First-principles data

Task: estimate the r2SCAN ΔSCF on r2SCAN+rVV10 geometries result for a surface O atom (bonded to Si, and to Zr of the adsorbate; 0.1 Å above the adsorbate-free surface's top heavy atom) beside reacted Zr(NEt2)4 (turned into C16H42N4Zr (with H2 from the slab, on O)) on α-cristobalite SiO2 (101) with silanol number αOH = 4.9 nm⁻² (single silanols) (areal coverage of 0.61 per square nanometer) (remark: its lab check passed, but had no case like this; other products may be lower).
Answer: EB(O 1s) (adsorbate-free surface E_vac = 0, calibrated to one experimental line) 536.23 eV, EB(O 1s) − EB(substrate O 1s) -1.74 eV, O 1s BE shift from the substrate line (initial-state part only) -0.87 eV and core-hole screening contribution to the O 1s BE shift relative to the substrate signal -0.87 eV

Task: estimate the r2SCAN ΔSCF on r2SCAN+rVV10 geometries result for a surface O atom (bonded to 2 Al, and to Al of the adsorbate; level with the adsorbate-free surface's top heavy atom) beside the adsorbed product of the step O-H* + AlCl3 → O-AlCl2* + HCl on hydroxyl-terminated α-Al2O3(0001) at a bridging OH coverage of 15.3 nm⁻² (areal coverage of 0.73 per square nanometer) (remark: its lab check passed, but had no case like this; the product may have lower forms).
Answer: EB(O 1s) (adsorbate-free surface E_vac = 0, calibrated to one experimental line) 534.12 eV, EB(O 1s) − EB(substrate O 1s) -0.12 eV, O 1s BE shift from the substrate line (initial-state part only) -0.53 eV and core-hole screening contribution to the O 1s BE shift relative to the substrate signal 0.41 eV

Q: What does PBEsol ΔSCF on r2SCAN+rVV10 geometries give for a surface O atom (bonded to 2 Hf, and to Si of the adsorbate; 0.1 Å above the adsorbate-free surface's top heavy atom) beside reacted SiCl4 (split into Cl3Si (on Hf and O) and Cl (on Hf)) on bare m-HfO2(-111) surface (areal coverage of 0.76 per square nanometer) (remark: its lab check passed, but had no case like this; other products may be lower)?
A: The EB(O 1s) (adsorbate-free surface E_vac = 0, calibrated to one experimental line) is 537.08 eV and the EB(O 1s) − EB(substrate O 1s) is 1.43 eV.